First-principles data

rubidium mercury scandium fluoride RbHgScF6 (space group P312), -1.2% uniaxial strain parallel to [11-20]; r2SCAN meta-GGA; low-frequency dielectric constant: 7.6